Calculated properties

Formula & Space group & Case & Method & Remark & Result \\
\hline
theta-Al2O3 & C2/m & Mg on Al's site next to Si on Al's site, charge -1, spin 1/2, on the Al site with 4 O at a mean 1.77 Å and the Al site with 6 O at a mean 1.93 Å, about C1 symmetry, nucleus: O with 1 Si at 1.71 Å and 2 Al at 1.82 to 1.84 Å, 1.71 Å from the atom with the most spin & DFT-HSE06 & this charge is never the stable one & ¹⁷O A-tensor eigenvalue of smallest magnitude -147 MHz; principal component of A(¹⁷O) with the second-largest magnitude -148 MHz; ¹⁷O principal hyperfine coupling constant (largest in magnitude) -192 MHz; core correction A$_{1c}$ to the ¹⁷O Fermi-contact hyperfine coupling 9.21 MHz \\
oxygen vacancy with an added nitrogen atom near the interface of Al$_2$O$_3$ deposited on GaN(0001) & - & 1.1 Å deep in a-Al$_2$O$_3$ on N-face GaN (000$\bar{1}$), interface 2 & DFT-r2SCAN & one site in one model; the defect moves or rebonds away from this site; not checked against measurements & binding energy with respect to atomic N (positive = exothermic binding), q = 0 → 0 6.13 eV; binding energy with respect to atomic N (positive = exothermic binding), q = -1 → -1 7.80 eV; nitrogen binding energy referenced to the isolated atom (Fermi energy at the center of the GaN bandgap, positive if favorable) 6.13 eV; energy released on binding a free N atom with the Fermi level at the bottom of the GaN conduction band 7.08 eV \\
HfZrO4 & Pc & La on Hf's site next to Ta on Hf's site, polar orthorhombic phase, Hf and Zr in alternate (001) planes, charge -1, spin 1/2, about C1 symmetry, nucleus: Ta with 7 O at 1.97 to 2.32 Å, part of the defect and with the most spin & PBEsol on HSE06 geometries & transition-metal guests' couplings missed their lab check; much of the isotropic part may be the PAW potential's error; the PAW potential made test molecules' isotropic parts too large; the orbital term is left out, and may be large; the isotropic part lacks core polarization & isotropic part a$_{iso}$ of the ¹⁸¹Ta hyperfine tensor -227 MHz \\
H interstitial in an amorphous In-Zn mixed oxide (In:Zn = 1:3 by moles of metal) & - & number of atoms: 153, sample index: 4, Fermi level: CBM, reference: ½H$_2$ & HISS & a learned potential made the glass; the activation energy is too high, to judge by measurements & sum of the lowest formation energy and the long-range migration barrier, charge +1 0.47 eV \\
INT2 of the aqueous acid hydrolysis of the Ge–O bond in the Ge(OH)$_3$–OGe(OH)$_3$ cluster (GeO$_2$ model) with H$_3$O⁺ & - & 6 further explicit waters, etchant at 1 mol/L, associative path; at this point: adduct & B3LYP-D4/C-PCM & - & internuclear distance of the scissile Ge–O bond to the leaving group 1.955 Å \\
amorphous 2:3:1 indium-gallium-zinc oxide & - & Zn atom (bonded to 4 O; 3.42 Å from the defect) at an O vacancy with one H 2.5 Å away (charge -1; as H on metal; the missing O was bonded to 2 Ga and 1 Zn; the metals nearest to the vacant site are Ga at 1.4 Å, Zn at 1.6 Å, Ga at 2.9 Å, Ga at 3.4 Å and Zn at 3.4 Å) & LAK on r²SCAN geometries & such values missed their lab check; a learned potential made the glass; metals trap two of the electrons, and in HSE06 such forms are almost never as stable as charge +1 & nuclear quadrupole coupling constant C_Q of ⁶⁷Zn 17.2 MHz \\
α-cristobalite SiO$_2$(101) surface with 2.4 OSi(CH3)3 and 2.4 OH groups per nm² & - & Mo atom (in a molecule with no bond to the surface; bonded to 4 N) of intact adsorbed Mo(NtBu)2(NMe2)2, surface coverage 0.61 nm⁻² & PBEsol ΔSCF on r²SCAN+rVV10 geometries & not checked against measurements; one of several forms of this termination; less sure for a transition metal in a compound & core-level Mo 3d5/2 binding-energy shift (relative to Mo bonded to 4 N in gaseous Mo(NtBu)2(NMe2)2) -0.66 eV \\
wurtzite aluminum nitride & - & S$_{N}$–Si$_{Al}$ pair, charge +1, spin 1/2, about Cs symmetry, nucleus: Al with 4 N at 1.88 to 1.91 Å, 3.17 Å from the atom with the most spin, mean of 2 alike & DD-PBE0 on HSE06 geometries & - & e²qQ/h of ²⁷Al 2.34 MHz; spin density integrated over the atom's Voronoi cell 0.011 electrons \\
zincblende gallium arsenide & F$\bar{4}$3m, No. 216 & Ga$_{As}$–Li$_{i}$ pair, charge -1, atom: Li with 7 Ga at 2.43 to 2.94 Å and 3 As at 2.56 Å, part of the defect & HSE06 ΔSCF on r²SCAN geometries & such values missed their lab check, which had only other elements; one k-point can split like atoms by about 0.3 eV & Li 1s core-level binding energy shift relative to substitutional Li on the Ga site in charge state -2 2.21 eV \\
a-GaZnO (Ga:Zn = 1:1) & - & Zn atom (neighbours O at 1.91, 1.94 and 2.03 Å; H at 1.64 Å; nearest metal Zn at 2.99 Å; 1.64 Å from the defect) at an O vacancy with one H 4.0 Å away (charge -1; as H on metal; the missing O was bonded to 2 Ga and 2 Zn; the metals nearest to the vacant site are Ga at 1.3 Å, Zn at 1.8 Å, Zn at 2.1 Å, Zn at 3.2 Å and Zn at 3.4 Å) & LAK ΔSCF on r²SCAN geometries & not checked against measurements; a learned potential made the glass; metals trap two of the electrons; without the cell's charged background, about 0.2 eV higher per unit of positive charge & XPS chemical shift ΔE$_b$ of the Zn 2p level relative to its mean in the defect-free film -0.55 eV \\
zircon-type hafnium silicate & - & Mn$_{Hf}$, charge -1, spin 2, about C2v symmetry, nucleus: Si with 4 O at 1.61 to 1.63 Å, 2.85 Å from the atom with the most spin & DFT-HSE06 & the isotropic part lacks core polarization & ²⁹Si principal hyperfine coupling constant (smallest in magnitude) 0.74 MHz; ²⁹Si hyperfine parameter A$_2$ (principal values ordered by magnitude) -0.92 MHz; ²⁹Si A-tensor eigenvalue of greatest magnitude 1.14 MHz \\
amorphous 2:1:2 indium-gallium-zinc oxide & - & In atom (bonded to 6 O; to 7 O without the defect; 3.44 Å from the defect) at interstitial H (charge -1; as H on metal; nearest metals In at 1.8 Å, In at 2.2 Å, Ga at 2.7 Å, Zn at 2.8 Å and Ga at 2.9 Å) & LAK on r²SCAN geometries & such values missed their lab check, which had only other elements; a learned potential made the glass; usually not the lowest form at this charge; the sign means little, as η is near 1 & C_Q (e²qQ/h) of ¹¹⁵In -94 MHz \\
short-circuited thin-film capacitor of (001)-oriented P4mm PbZr$_{0.5}$Ti$_{0.5}$O$_3$ contacted by the SrO planes of two SrVO$_3$(001) electrodes & - & 17 cation planes thick, ending in (Zr,Ti)O2, ordered alloy, cubic perovskite SrVO3 strained to fit the film, abrupt single-domain model, planes counted from the interface that the polarization points away from & r²SCAN+rVV10 & not checked against measurements & electronic density of states D(E$_F$) in cation layer 1 0.00078 per eV per cation; electronic density of states D(E$_F$) in cation layer 2 8e-05 per eV per cation; electronic density of states D(E$_F$) in cation layer 3 1.2e-05 per eV per cation; electronic density of states D(E$_F$) in cation layer 4 1.9e-06 per eV per cation; electronic density of states D(E$_F$) in cation layer 5 4.9e-07 per eV per cation; electronic density of states D(E$_F$) in cation layer 6 4.8e-08 per eV per cation \\
TiN(100) (clean surface) & - & surface Ti atom (bonded to 5 N, and to W of the adsorbate; level with the adsorbate-free surface's top heavy atom) beside the adsorbed product of the step W(CO)6 → W(CO)5* + CO*, surface coverage 0.86 nm⁻² & r²SCAN on r²SCAN+rVV10 geometries & the program warned about the relaxation's electronic state; the product may have lower forms & Bader charge on Ti in the ground state 1.83 e; Bader charge of Ti with the core hole (hole charge included) 1.45 e \\
shorted parallel-plate capacitor made of (0001)-oriented WZ Al$_{0.86}$B$_{0.14}$N and (111)-oriented, titanium-terminated TiN electrodes & - & 8 cation monolayers, zigzag cation ordering, rock-salt TiN electrodes strained to the film's in-plane lattice, single-domain, planes counted in the direction of P & r²SCAN+rVV10 & not checked against measurements; an interface reacted & avg. cation Bader charge, cation plane no. 7 2.36 e; avg. cation Bader charge, cation plane no. 8 1.49 e \\
a-As$_2$Se$_3$ & - & reaction As-Se + HCl → As-Cl + H-Se of one molecule with one As-Se bond, site selected as typical, As–Se distance 2.41 Å, first shell of 3 Se for the attacked As and 2 As for the leaving Se, As–Se–As = 93° & PBE0-D3(BJ) on r²SCAN+rVV10 geometries & a learned potential made the glass; the highest of 2 saddles & computed transition-state band gap at Γ 2.58 eV \\
A-lanthanum oxide & - & C$_{La}$, net magnetization 0 μB (q = -1), 1 μB (q = -2), metastable geometry for q = -1 & DD-r²SCAN & it has rearranged away from the named sites; one charge is never the lowest (negative U); the same atoms are lower as another defect; such values missed their lab check & E$_{opt}$ (vertical), electron photoionization to the conduction band from charge -2 2.64 eV \\
Si dangling bond (backed by three N) with the Si replaced by P, near the interface of Si$_3$N$_4$ on the polar faces of Al$_{0.25}$Ga$_{0.75}$N & - & 1.0 Å deep in a-Si$_3$N$_4$ on N-face Al$_{0.25}$Ga$_{0.75}$N (000$\bar{1}$), interface 2 & HISS & one site in one model; a metastable level in HSE06; the same calculation in HSE06 missed its lab check & thermodynamic charge-state transition energy (+1/0) from the valence band top of Al$_{0.25}$Ga$_{0.75}$N 2.06 eV \\
GaAlSb2 & P-4m2 & vanadium (V, which isn't a vacancy) on Ga's site, an ordered alloy & DD-RSH-CAM & this method missed its lab check & max. stable charge state q 0.00 e; q$_{min}$ (lowest stable charge state) -1 e \\
gallium antimonide-I & - & Si$_{Sb}$–V$_{Sb}$ pair, charge 0, atom: Sb with 4 Ga at 2.61 to 2.68 Å, 4.4 Å from the defect & DFT-r2SCAN & - & ground-state Bader charge of Sb -0.32 e; change in Sb Bader charge relative to the perfect crystal -0.01 e \\
amorphous In-Ga-Zn oxide (In:Ga:Zn = 5:1:3) & - & O atom (bonded to 4 In; to 3 In without the defect; 3.59 Å from the defect) at an O vacancy holding one H (charge -1; as H on metal; the missing O was bonded to 3 In and 1 Zn; nearest metals In at 2.0 Å, In at 2.0 Å, Zn at 2.3 Å, In at 2.5 Å and In at 3.7 Å) & LAK on r²SCAN geometries & such values missed their lab check; a learned potential made the glass; it may ionize in a larger cell; metals trap two of the electrons, and in HSE06 such forms are almost never as stable as charge +1 & ¹⁷O QCC (C_Q) 2.83 MHz \\
a-Al$_2$SiO$_5$ & - & reaction Si-O + H2 → Si-H + H-O of one molecule with one Si-O bond, site selected as typical, Si–O distance 1.61 Å, first shell of 4 O for the attacked Si and 2 Si for the leaving O, Si–O–Si = 144° & rev-vdW-DF2 on r²SCAN+rVV10 geometries & not checked against measurements; a learned potential made the glass; the search is unsure in glasses with a metal & reactant complex energy with respect to the isolated molecule and the empty glass -0.11 eV \\
Al at the coincidence interface of Rh(111) with N-terminated wurtzite AlN(000-1) & - & one solute atom per 0.75 nm², matched at 4:3 surface cells, rotated by 30°, AlN strained by -0.1% and -0.1% & DFT-PBEsol & not checked against measurements; an idealized interface, with no sites tried inside the AlN & solute segregation energy to the lowest-energy site from a substitutional site in bulk Rh (negative if bound) -0.31 eV \\
N-covered Ru(10$\bar{1}$0) at a coverage of 2.2 N atoms/nm², starting from the clean surface & - & reaction N(g) → N(surface), A = 0.92 nm² per surface cell & rev-vdW-DF2//r²SCAN+rVV10 & r2SCAN+rVV10 missed its lab check; r2SCAN+rVV10's magnetism here may be an artefact & average reaction energy from zero to this coverage -5.93 eV \\
SiO$_2$ on Si$_{0.75}$Ge$_{0.25}$(001) coherently strained to Si & - & Si dangling bond (backed by two Si and one Ge, a model of the Pb1 centre) near the interface, 1.0 Å into the Si0.75Ge0.25 from interface 1, total charge 0, reaction: Si-H + NH3 → Si-NH2 + H2 & r²SCAN + harmonic transition-state theory & one path at one site in one model; the bonds that change differ from those named; an end point may not be fully relaxed; only H's modes are counted, with one too many at the saddle; no tunnelling; not checked against measurements & ratio of forward rate constants for H and D, k$_f$(H)/k$_f$(D), at 125 °C 1.4; ratio of forward rate constants for H and D, k$_f$(H)/k$_f$(D), at 400 °C 1.2; hydrogen/deuterium rate ratio of the back reaction at 125 °C 0.6; hydrogen/deuterium rate ratio of the back reaction at 400 °C 0.9 \\
bare Au(111) slab & - & Si atom (in SiH3; bonded to 3 H, and to Au of the surface) of the adsorbed product of the step SiH4 → SiH3* + H*, surface coverage 0.86 nm⁻² & r²SCAN ΔSCF on r²SCAN+rVV10 geometries & not checked against measurements; the real surface's full reconstruction is left out; the product may have lower forms & shift in Si 2p3/2 core ionisation energy (binding energy plus adsorbate-free surface work function) relative to silicon attached to 4 H in SiH$_4$ gas -2.66 eV; initial-state Si 2p3/2 binding energy shift (vs. Si bound to 4 H in gaseous SiH$_4$, work function of the adsorbate-free surface added) 0.69 eV; final-state (FS) term of the Si 2p3/2 CLS (ref. Si bound to 4 H in SiH$_4$ gas, adsorbate-free surface WF added) -3.35 eV \\
the gas-phase dissociation Hf(CF3)(NMe2)3 → Hf(NMe2)3 + CF3 & - & - & r²SCAN-D4//ωB97X-D3(BJ) & not checked against measurements & bond dissociation energy D_0 3.53 eV \\
a-GeSe & - & reaction Ge-Se + H2 → Ge-H + H-Se of one molecule with one Ge-Se bond, for a single 2.48 Å bond selected for its low transition-state energy, attacked Ge coordinated by 2 Se and 2 Ge, leaving Se by 2 Ge, Ge–Se–Ge angle 86° & r²SCAN on r²SCAN+rVV10 geometries & barely checked against measurements; a learned potential made the glass; probably about 0.2 eV too low, to judge by coupled cluster on molecules & ΔE‡ (relative to the separated gas molecule and glass) 1.02 eV; reaction barrier measured from the molecule's most stable state beside the bond 0.90 eV \\
shorted capacitor of wurtzite Al0.67Sc0.33N (0001) on Ti-ended TiN(111) and under W(110) & - & 8 cation planes thick, ordered alloy with zigzag chains of the rarer cation, rock-salt TiN and bcc W strained to fit the film, abrupt single-domain model, at the bottom electrode & PBEsol with a finer k-mesh on r²SCAN+rVV10 geometries & the same calculation in r2SCAN+rVV10 missed its lab check; the bottom electrode is strained by up to 5.6%; includes any change in the interface's bonding & electron barrier change ΔΦ$_n$ upon polarization switching (away from the electrode minus toward it) -0.99 eV \\
SiH$_2$I$_2$ + SiHCl$_3$ → SiHI$_2$SiCl$_3$ + H$_2$ (silylation, gas phase) & - & - & PBE0-D3(BJ)//ωB97X-D3(BJ) & not checked against measurements & enthalpy change of the reaction at 298 K -5.3 kJ/mol \\
N_O near the a-Al$_2$O$_3$/a-InGa$_3$Zn$_2$O$_8$ interface & - & 3-coordinated site (all Al) in amorphous Al$_2$O$_3$, 0.7 Å away from interface 1 & DFT-HSE06 & one site in one model; shallow levels aren't counted; includes a wider rearrangement of the stack; a more oxidized form may be more stable; a charge that is stable in HSE06 wasn't tried in r2SCAN & stable charge state at the a-InGa$_3$Zn$_2$O$_8$ VBM 5 e; equilibrium charge state at E$_F$ = E$_C$ in a-InGa$_3$Zn$_2$O$_8$ -1 e \\
bromellite (beryllium oxide) & - & diffusion of the Cl$_{O}$-V$_{O}$ complex, path: the lowest for long-range travel within one plane, charge +1 & DFT-HSE06 & a rival form or path lies close; not checked against measurements & lowest principal value of the migration dipole tensor, P$_{saddle}$ − ⟨P$_{ground}$⟩ with the ground state averaged over its orientations (positive when it dilates the lattice) 1.5 eV; second-largest eigenvalue of the migration dipole tensor P$_{sad}$ − ⟨P$_{gs}$⟩, ground state averaged over its orientations, positive sign for dilation 5.0 eV; ΔP$_{max}$, largest principal elastic dipole of the transition state after subtracting the orientation-averaged ground-state dipole (positive for dilatation of the crystal) 13.7 eV \\